Calculated properties

1. FeGaMn₂ (Cmcm): DFT (r2SCAN) density 7.40 g/cm3, decomposition energy (negative if stable) 49 meV/atom, energy of cohesion 3.60 eV atom⁻¹, density of states at the Fermi energy 0.64 per eV per atom
2. Ir₅SiTa₂ (I4/mmm): DFT (r2SCAN) total magnetic moment per atom 0.0 Bohr magnetons per atom
3. Cr₂GaNaO₄ (P3m1): r²SCAN+U (remark: the magnetic order is undecided) total magnetic moment per atom 0.0 Bohr magnetons per atom
4. Nd₂O₉Tb₄ (P2/m): DFT (r2SCAN) E_f -3.8 eV atom⁻¹
5. Be4Ga2Ge3SiN10 (C2): r²SCANh average volume per atom 9 Å^3/atom
6. MnRh3Sb4 (Pbam): r²SCAN+rVV10 E_f -0.5 eV atom⁻¹
7. CoN₆Ta₂Zr₂ (Pmmn): DFT (r2SCAN) density 9.45 g/cm3, energy of cohesion 6.86 eV atom⁻¹, density of states at the Fermi energy 0.154 per eV per atom
8. Hf₂Mn₆SiTi₂V (P3̄m1): DFT (r2SCAN) E_f -0.3 eV atom⁻¹
9. TaBeB (P-62m): DFT (r2SCAN) E_f -0.4 eV atom⁻¹
10. Ba2RuNbO6 (Pm-3m), double counting: fixed, bands: pbesol, kelvin: 600: PBEsol+DMFT at 600 K with a fixed double counting spectral weight on magnetic ions normalised to the total at the poorer edge of the DMFT energy gap, assigned 0 if there is no gap or a broad band sets it 0.00 %
11. Fe₈Hf₂TaZr (P3m1), (011̄1) slab: DFT (r2SCAN) surface formation energy 2.6 J m⁻²
12. Ba₂FeMnO₁₂Sr₂Ta₂ (C2/m): DFT (r2SCAN) E_f -3.0 eV atom⁻¹